Simulation summary

With r2SCAN+D3(BJ), we obtain for N-site Se (SeN) in tetragonal AgH₄WNS₄ (space group I-4, no. 82) (substituted fraction x = 1/4) a net spin moment of the cell of 1 μB and a largest spin moment on one atom of 0.523 μB.
With r2SCAN meta-GGA, we obtain for a neutral Ni antisite on the Al site (NiAl) (14-fold site) in monoclinic MgNi₄Al₈ (space group C2/m, no. 12) (26-atom supercell) a density of states within about 0.4 eV of the Fermi level of 0.368 states/eV per atom.